1. ScAl3 (Pm-3m), (111) cleavage, L12 structure, cut between atomic planes 2.36 Å apart, with Al and Sc outermost on both sides: r2SCAN meta-GGA broken-bond density 41.6 per nm², longitudinal stiffness coefficient C_nnnn along the plane normal n 211 GPa